Task: estimate the r²SCAN+D3(BJ)-ATM+SOC result for a sheet of TaMoSe4 [Pm] (3 layers).
Answer: WF 5.6 eV

Q: What does HSE12s give for a (110)-cut slab of InAuMgCa (with a thickness of about 12 Å, orientation given in the ordered crystal's own axes)?
A: The WF is 3.9 eV.

Task: estimate the LDA result for the (100) surface of CuHfSi2 [P4/nmm, No. 129] (5.5 Å slab).
Answer: WF 4.6 eV

Task: estimate the HSE06 result for the (10-10) surface of InPdSr [P-62m, No. 189] (13.0 Å slab).
Answer: WF 2.5 eV

Q: What does LDA give for the (010) surface of Mg2GaGe [P21/m] (4.0 Å film)?
A: The WF is 4.1 eV.

Task: estimate the r²SCAN result for the (10-10) surface of Co3Zr2Hf [P-3m1, No. 164] (3.8 Å slab) (remark: doubtful).
Answer: WF 3.4 eV

Task: estimate the optB86b-vdW result for the (10-10) surface of Al5NiSc3 [P-62m, No. 189] (17.3 Å slab).
Answer: WF 3.9 eV

Q: What does r²SCAN give for Sb substituting for Te (next to 2 Nb and 1 V) in a sheet of Nb3VTe8 (4.17% Sb) (remark: not the ground state)?
A: The WF is 4.9 eV.

Task: estimate the PBEsol result for the (001) surface of MgCa4 [P-421c, No. 114] (15.4 Å slab).
Answer: WF 2.8 eV

Q: What does mBEEF give for P_Se (site 4 of 4) in a sheet of TaZr3Se8 (dopant: P, 12.5%) (remark: doubtful)?
A: The WF is 6.0 eV.

Task: estimate the HISS+SOC result for the (010) surface of NiTaP [Pnma, No. 62] (3.6 Å slab).
Answer: WF 4.6 eV

Q: What does N12 give for the (001) surface of RuW5Ta6 [Immm, No. 71] (6.8 Å slab)?
A: The WF is 4.5 eV.

Q: What does r²SCAN+D3(BJ) give for the (10-11) surface of hcp Ag [P63/mmc] (10.9 Å film)?
A: The WF is 4.3 eV.
Experiment gives Ag (phase not stated) a work function of 4.26 eV (relatively uncertain value, photoemission).

Q: What does r²SCAN give for the (11-20) surface of AlNbZrC [P-3m1, No. 164] (8.0 Å slab)?
A: The WF is 3.2 eV.

Q: What does MS-B86bl give for a (111)-cut slab of RhSr2 (~8 Å thick)?
A: The WF is 2.2 eV.

Task: estimate the PBEsol result for the (100) surface of CoLa4Te2 [I4/mmm, No. 139] (9.7 Å slab).
Answer: WF 2.7 eV